DFT results

formula; symmetry; system; method; remark; result
CsAgSnCl6; P312; -; HSEsol; doubtful; m_h* (harmonic average over directions) 5.142 m0
TiCu2; P6/mmm; (10-10) surface, 7.3 Å film; HSE06; -; calculated electronic band gap 0.0 eV
epsilon-indium(II) selenide; -; isolated sheet, 2 layers; PBEsol+D3(BJ); -; conduction-band effective mass 0.15 m0
HgZn5S3Te3; P3m1; In dopant on a Zn site (site 1 of 5), 1 in 15; r²SCAN; -; "net μ_spin per cell 0.984 μ_B; highest spin magnetic moment among all atomic sites 0.244 μ_B"
zinc selenogallate; Cm; -; LDA; -; DOS within ~0.4 eV of E_F 0.120 states/eV per atom
LiNi2Cu9; P-3m1; -; HSE06; -; "DOS within ~0.4 eV of E_F 0.256 states/eV per atom; isotropic shear modulus μ (Hill approximation) 45.74 GPa; VRH Young's modulus 122.1 GPa; mixing energy relative to LiCu3 and NiCu3 in the Pm-3m structure -20.66 meV/atom; ν_H 0.334; polycrystalline longitudinal sound velocity 4.725 km/s"
D019 MoCo3; -; -; r²SCAN+rVV10; -; "net μ_spin per cell 11.56 μ_B; highest spin magnetic moment among all atomic sites 0.819 μ_B"
TiCrP; P-62m; -; HSE06; -; calculated electronic band gap 0.0 eV
MgSc14Hf; P4/mmm; neutral Sc vacancy (site 5 of 5), 32-atom cell; PBEsol; -; DOS within ~0.4 eV of E_F 1.682 states/eV per atom
FeCo2Ni; P4/mmm; -; BEEF-vdW; -; "DOS within ~0.4 eV of E_F 0.927 states/eV per atom; spin polarisation near the Fermi level -52.00 %; highest spin magnetic moment among all atomic sites 2.624 μ_B"
Mg5Bi; -; thin (10-10)-oriented layer, about 8 Å thick ({11-20} on the underlying hexagonal axes), with In for the outermost Mg; HSE06; -; E_vac − E_F 3.8 eV
Y5AsSb4; I4/mmm; (100) surface, 4.3 Å film; r²SCAN; -; electron affinity 3.6 eV